Simulation summary

1. reaction Mo(N(CH3)2)4* → Mo(N(CH3)2)3* + N(CH3)2* on Mo(321) precovered with 5.4 CH3 per nm², supercell area of 1.67 nm²: harmonic transition-state theory on RPBE//rev-vdW-DF2 (remark: the layer rearranges into a higher form than its reference, and a lower one may exist; the search may have missed a lower arrangement of the layer; may be too fast, as any rise to the separated fragments isn't counted) log10 of the reaction probability per collision from the gas (300 °C, if the layer doesn't block it) -32.3